Calculated properties

r2SCAN predicts that BaPr2ZnO5 (I4/mcm) has an O 2p electron count per atom (filled states) of 5.1 and a mean energy of the filled oxygen 2p states measured from the valence band edge of -1.77 eV.
r2SCAN predicts that FeNi15Ge4 (P4/mmm) has a Fe 3d electron count per atom (filled states) of 6.5, a Fe 3d-band center vs. EF (occupied states) of -3.80 eV, a Ni 3d electron count per atom (filled states) of 8.9, a Ni 3d-band center vs. EF (occupied states) of -2.13 eV, a Ge 4s electron count per atom (filled states) of 1.5 and a Ge 4s-band center vs. EF (occupied states) of -9.85 eV.
r2SCAN predicts that Hf3CoSi3 (C2/m) has a Hf 5d electron count per atom (filled states) of 3.2, a Hf 5d-band center vs. EF (occupied states) of -2.66 eV, a Co 3d electron count per atom (filled states) of 8.0, a Co 3d-band center vs. EF (occupied states) of -2.29 eV, a Si 3p electron count per atom (filled states) of 3.0 and a Si 3p-band center vs. EF (occupied states) of -3.96 eV.
r²SCAN+U gives K4Ce3VO8 (#166) a V 3d electron count per atom (filled states) of 3.4, a V 3d-band center vs. EF (occupied states) of -1.23 eV, an O 2p electron count per atom (filled states) of 4.9 and an O 2p-band center vs. EF (occupied states) of -3.78 eV.
r2SCAN predicts that CrCmOS2 (C2/m) has an O 2p electron count per atom (filled states) of 4.8, a mean energy of the filled oxygen 2p states measured from the valence band edge of -4.22 eV, a S 3p electron count per atom (filled states) of 4.6 and a mean energy of the filled sulfur 3p states measured from the valence band edge of -3.16 eV.
r²SCAN+rVV10 gives Y2Bi2O (#12) an O 2p electron count per atom (filled states) of 4.9 and an O 2p-band center vs. EF (occupied states) of -5.47 eV.
r2SCAN gives ZrTa5Nb6 (#71) a Zr 4d electron count per atom (filled states) of 3.1, a Zr 4d-band center vs. EF (occupied states) of -1.55 eV, a Ta 5d electron count per atom (filled states) of 3.9, a Ta 5d-band center vs. EF (occupied states) of -1.62 eV, a Nb 4d electron count per atom (filled states) of 4.3 and a Nb 4d-band center vs. EF (occupied states) of -1.66 eV.
r²SCAN+rVV10 predicts that C9H3Cl3O3 (#19) has a Cl 3p electron count per atom (filled states) of 5.1 and a mean energy of the filled chlorine 3p states measured from the valence band edge of -1.74 eV.
r2SCAN predicts that Y7Sn3C2 (#139) has an Y 4d electron count per atom (filled states) of 1.9, a Sn 5s electron count per atom (filled states) of 1.4, a Sn 5s-band center vs. EF (occupied states) of -7.59 eV, a Sn 5p electron count per atom (filled states) of 3.3, a Sn 5p-band center vs. EF (occupied states) of -2.18 eV and a C 2p electron count per atom (filled states) of 3.3.
r2SCAN gives tungsten diarsenide (#12) a W 5d electron count per atom (filled states) of 5.2, a W 5d-band center vs. EF (occupied states) of -3.38 eV, an As 4s electron count per atom (filled states) of 1.6, an As 4s-band center vs. EF (occupied states) of -11.96 eV, an As 4p electron count per atom (filled states) of 3.4 and an As 4p-band center vs. EF (occupied states) of -4.59 eV.
r2SCAN predicts that Dy2O2S (P-3m1) has a Dy 5d electron count per atom (filled states) of 1.4, a mean energy of the filled dysprosium 5d states measured from the valence band edge of -2.99 eV, an O 2p electron count per atom (filled states) of 4.9, a mean energy of the filled oxygen 2p states measured from the valence band edge of -2.69 eV, a S 3p electron count per atom (filled states) of 4.8 and a mean energy of the filled sulfur 3p states measured from the valence band edge of -1.54 eV.
r2SCAN predicts that La2Pd5Sn3 (Ibam) has a La 5d electron count per atom (filled states) of 1.9, a La 5d-band center vs. EF (occupied states) of -2.41 eV, a La 4f electron count per atom (filled states) of 0.2, a La 4f-band center vs. EF (occupied states) of -1.93 eV, a Pd 4d electron count per atom (filled states) of 9.3 and a Pd 4d-band center vs. EF (occupied states) of -3.17 eV.
r²SCAN+rVV10 predicts that WO2I2 (P4/mmm) has a W 5d electron count per atom (filled states) of 3.5, a W 5d-band center vs. EF (occupied states) of -4.92 eV, an O 2p electron count per atom (filled states) of 4.8, an O 2p-band center vs. EF (occupied states) of -4.91 eV, an I 5p electron count per atom (filled states) of 5.1 and an I 5p-band center vs. EF (occupied states) of -2.11 eV.
r2SCAN gives YMgFe (#63) an Y 4d electron count per atom (filled states) of 2.4, an Y 4d-band center vs. EF (occupied states) of -1.70 eV, a Fe 3d electron count per atom (filled states) of 6.8 and a Fe 3d-band center vs. EF (occupied states) of -2.42 eV.
r2SCAN predicts that CaYAg3 (Cmcm) has an Y 4d electron count per atom (filled states) of 2.0, an Y 4d-band center vs. EF (occupied states) of -2.08 eV, an Ag 4d electron count per atom (filled states) of 9.8 and an Ag 4d-band center vs. EF (occupied states) of -5.13 eV.
r²SCAN+rVV10 gives PbFCl-type barium fluoride iodide a Ba 5p electron count per atom (filled states) of 6.0, a mean energy of the filled barium 5p states measured from the valence band edge of -11.32 eV, an I 5p electron count per atom (filled states) of 5.7, a mean energy of the filled iodine 5p states measured from the valence band edge of -0.92 eV, a F 2p electron count per atom (filled states) of 5.8 and a mean energy of the filled fluorine 2p states measured from the valence band edge of -3.60 eV.
r²SCAN+rVV10 predicts that K3HgI3 (#148) has a K 3p electron count per atom (filled states) of 6.0, a mean energy of the filled potassium 3p states measured from the valence band edge of -12.85 eV, a Hg 5d electron count per atom (filled states) of 10, a mean energy of the filled mercury 5d states measured from the valence band edge of -4.79 eV, an I 5p electron count per atom (filled states) of 5.8 and a mean energy of the filled iodine 5p states measured from the valence band edge of -1.01 eV.
r²SCAN+rVV10 gives K5AuSb2 (#166) a Sb 5p electron count per atom (filled states) of 4.6 and a mean energy of the filled antimony 5p states measured from the valence band edge of -0.94 eV.
r²SCAN+rVV10 predicts that Na2ErYTe4 (#10) has an Er 5d electron count per atom (filled states) of 1.9, an Y 4d electron count per atom (filled states) of 1.8, a Te 5s electron count per atom (filled states) of 1.7, a mean energy of the filled tellurium 5s states measured from the valence band edge of -10.33 eV, a Te 5p electron count per atom (filled states) of 4.8 and a mean energy of the filled tellurium 5p states measured from the valence band edge of -1.89 eV.
r2SCAN gives MnNi3Zn4 (#71) a Mn 3d electron count per atom (filled states) of 5.7, a Mn 3d-band center vs. EF (occupied states) of -2.96 eV, a Ni 3d electron count per atom (filled states) of 9.0, a Ni 3d-band center vs. EF (occupied states) of -1.88 eV, a Zn 3d electron count per atom (filled states) of 10 and a Zn 3d-band center vs. EF (occupied states) of -7.66 eV.
r2SCAN predicts that BaAl2Si2 (#139) has a Ba 5p electron count per atom (filled states) of 5.9, a Ba 5p-band center vs. EF (occupied states) of -13.78 eV, an Al 3p electron count per atom (filled states) of 2.3, an Al 3p-band center vs. EF (occupied states) of -3.83 eV, a Si 3p electron count per atom (filled states) of 3.0 and a Si 3p-band center vs. EF (occupied states) of -3.07 eV.
r²SCAN+rVV10 gives Y2Se (#63) an Y 4d electron count per atom (filled states) of 2.0, an Y 4d-band center vs. EF (occupied states) of -1.71 eV, a Se 4p electron count per atom (filled states) of 4.6 and a Se 4p-band center vs. EF (occupied states) of -4.52 eV.
r2SCAN predicts that LiTl (#221) has a Tl 6s electron count per atom (filled states) of 1.5, a Tl 6s-band center vs. EF (occupied states) of -6.48 eV, a Tl 6p electron count per atom (filled states) of 2.2 and a Tl 6p-band center vs. EF (occupied states) of -2.25 eV.
r²SCAN+rVV10 predicts that C20H17N3O3 (#1) has a N 2p electron count per atom (filled states) of 2.8 and a mean energy of the filled nitrogen 2p states measured from the valence band edge of -6.56 eV.
r²SCAN+rVV10 gives Ca2SnBi5 (#65) a Bi 6p electron count per atom (filled states) of 3.5 and a Bi 6p-band center vs. EF (occupied states) of -2.71 eV.
r²SCAN+rVV10 gives KAgScTe3 (#11) a K 3p electron count per atom (filled states) of 6.0, a K 3p-band center vs. EF (occupied states) of -13.81 eV, an Ag 4d electron count per atom (filled states) of 9.8, an Ag 4d-band center vs. EF (occupied states) of -4.15 eV, a Sc 3d electron count per atom (filled states) of 1.7 and a Sc 3d-band center vs. EF (occupied states) of -1.77 eV.
r2SCAN gives RaPb2AtF5 (P4/nmm) a Pb 6s electron count per atom (filled states) of 1.9, a mean energy of the filled lead 6s states measured from the valence band edge of -6.22 eV, a Pb 6p electron count per atom (filled states) of 0.9, a mean energy of the filled lead 6p states measured from the valence band edge of -3.81 eV, an At 6p electron count per atom (filled states) of 5.4 and a mean energy of the filled astatine 6p states measured from the valence band edge of -0.95 eV.
r2SCAN gives Ti3VSn2N2 (#156) a Ti 3d electron count per atom (filled states) of 2.8, a Ti 3d-band center vs. EF (occupied states) of -2.69 eV, a V 3d electron count per atom (filled states) of 3.8, a V 3d-band center vs. EF (occupied states) of -2.33 eV, a Sn 5s electron count per atom (filled states) of 1.4 and a Sn 5s-band center vs. EF (occupied states) of -7.95 eV.
r2SCAN gives Ba2CuGa7 (P-4m2) a Ga 4p electron count per atom (filled states) of 2.3 and a Ga 4p-band center vs. EF (occupied states) of -3.02 eV.
r2SCAN gives ScTiCu4Al2 (I41/amd) a Sc 3d electron count per atom (filled states) of 2.1, a Sc 3d-band center vs. EF (occupied states) of -2.46 eV, a Ti 3d electron count per atom (filled states) of 3.1, a Ti 3d-band center vs. EF (occupied states) of -2.24 eV, a Cu 3d electron count per atom (filled states) of 9.7 and a Cu 3d-band center vs. EF (occupied states) of -3.77 eV.
r2SCAN predicts that CeZrN2Te (#11) has a Ce 5d electron count per atom (filled states) of 1.7, a mean energy of the filled cerium 5d states measured from the valence band edge of -3.41 eV, a Ce 4f electron count per atom (filled states) of 1.0, a mean energy of the filled cerium 4f states measured from the valence band edge of -1.88 eV, a Zr 4d electron count per atom (filled states) of 2.1 and a mean energy of the filled zirconium 4d states measured from the valence band edge of -3.50 eV.
r2SCAN predicts that Fe2Ni (Pnma) has a Fe 3d electron count per atom (filled states) of 6.7, a Fe 3d-band center vs. EF (occupied states) of -2.89 eV, a Ni 3d electron count per atom (filled states) of 8.8 and a Ni 3d-band center vs. EF (occupied states) of -2.37 eV.